Calculated properties

Formula; Space group; System; Method; Result
4Hb-TaS2; -; -1% (0001) biaxial strain; r²SCAN+D3(BJ); lowest q = 0 optical phonon frequency ν_opt (minus sign if imaginary) 19.47 cm^-1
KB2NbO6; R-3; -; PBEsol; "lowest q = 0 optical phonon frequency ν_opt (minus sign if imaginary) 109.6 cm^-1; mean high-frequency relative permittivity 3.671; directionally averaged long-wavelength refractive index 1.916; optical birefringence (extraordinary minus ordinary) -0.373"
InAuPd; Imma; constrained to the NiAuIn lattice; HSE06; lowest q = 0 optical phonon frequency ν_opt (minus sign if imaginary) -25.60 cm^-1
CuSiNS; P6_3mc; -; BEEF-vdW; lowest q = 0 optical phonon frequency ν_opt (minus sign if imaginary) -154.8 cm^-1